Simulation summary

[HSE06 on r²SCAN geometries] am-InGaZnO4, O atom (bonded to 2 In and 2 Ga; 3.15 Å from the defect) at an O vacancy holding two H (charge 0; as two H on metals; the missing O was bonded to 2 In, 1 Ga and 1 Zn; nearest metals Ga at 2.1 Å, In at 2.2 Å, Zn at 2.3 Å, In at 2.5 Å and Zn at 3.2 Å) (remark: such values missed their lab check; a learned potential made the glass): C_Q (e²qQ/h) of ¹⁷O = 3.89 MHz
[DFT-r2SCAN] amorphous In-Ga-Zn oxide (In:Ga:Zn = 3:2:1), O atom (bonded to 2 In and 1 Zn; 3.65 Å from the defect) at interstitial H (charge -1; as a hydroxyl; nearest metals In at 2.6 Å, In at 2.7 Å, In at 2.9 Å, In at 2.9 Å and Ga at 3.2 Å) (remark: such values missed their lab check; a learned potential made the glass; it may ionize in a larger cell; metals trap two of the electrons, and in HSE06 such forms are almost never as stable as charge +1; the sign means little, as η is near 1): C_Q (e²qQ/h) of ¹⁷O = -4.04 MHz, asymmetry parameter of the nuclear quadrupole interaction = 0.95
[DFT-r2SCAN] amorphous multicomponent oxide with In, Ga and Zn cations in a mole ratio of 1:3:6, O atom (bonded to 2 Ga and 1 Zn; 3.31 Å from the defect) at an O vacancy (charge +2; the missing O was bonded to 1 Ga and 3 Zn; nearest metals Zn at 2.0 Å, Zn at 2.5 Å, Zn at 2.7 Å, Ga at 2.8 Å and Ga at 3.1 Å) (remark: such values missed their lab check; a learned potential made the glass; includes a lasting rearrangement of the glass; the sign means little, as η is near 1): C_Q (e²qQ/h) of ¹⁷O = -5.74 MHz, asymmetry parameter of the nuclear quadrupole interaction = 0.94
[LAK on r²SCAN geometries] amorphous In2O3, O atom (bonded to 4 In; to 3 In without the defect; 3.46 Å from the defect) at an O vacancy (charge +2; the missing O was bonded to 4 In; nearest metals In at 2.1 Å, In at 2.2 Å, In at 2.3 Å, In at 2.7 Å and In at 3.5 Å) (remark: such values missed their lab check; a learned potential made the glass; the structure isn't a minimum in HSE06; includes a lasting rearrangement of the glass; the sign means little, as η is near 1): C_Q (e²qQ/h) of ¹⁷O = -2.06 MHz